Simulation summary

A defect pair of a C-on-O substitution and an Y-on-Zr substitution in baddeleyite (ZrO2) (charge +2, spin 1/2, on the O site with 3 Zr at a mean 2.09 Å, about C1 symmetry, nucleus: O with 4 Zr at 2.13 to 2.32 Å, 2.59 Å from the atom with the most spin) was studied in r²SCAN on HSE06 geometries, where its nuclear quadrupole coupling constant of ¹⁷O equals -1.00 MHz and its Voronoi spin population of the atom equals 0.018 electrons.
Within r²SCAN on HSE06 geometries, a defect pair of a Sn-on-Hf substitution and interstitial N in m-HfO2 (charge 0, spin 1/2, about C1 symmetry, nucleus: O with 1 Sn at 2.02 Å and 2 Hf at 2.02 to 2.13 Å, 2.76 Å from the atom with the most spin) is found to have a nuclear quadrupole coupling constant of ¹⁷O of -2.43 MHz and a Voronoi spin population of the atom of 0.023 electrons.
Within r²SCAN on HSE06 geometries, a defect pair of a La-on-Hf substitution and an O monovacancy in ZrHfO4 (Pc) (polar orthorhombic phase, Hf and Zr in alternate (001) planes, charge +2, spin 1/2, on the O site with 2 Hf and 1 Zr at a mean 2.11 Å, about C1 symmetry, nucleus: O with 2 Hf at 2.14 to 2.20 Å, 1 Zr at 2.28 Å and 1 O at 2.33 Å, with the most spin) (remark: the defect's images may have set the spin's place) is found to have a nuclear quadrupole coupling constant of ¹⁷O of -8.67 MHz and a Voronoi spin population of the atom of 0.567 electrons.